Calculated properties

formula; system; theory; remark; isotropic part of the ²⁹Si hyperfine tensor [MHz]; anisotropic ²⁹Si hyperfine constant b (A∥ = a + 2b) [MHz]
3C-SiC; complex formed by a C-on-Si antisite defect and a C-on-Si antisite defect, 3C polytype, charge +1, spin 1/2, about Cs symmetry, nucleus: Si with 4 C at 1.87 to 1.90 Å, 1.9 Å from the atom with the most spin, mean of 2 alike; r2SCAN on HSE06 geometries; the isotropic part lacks core polarization; 32.2; 0.84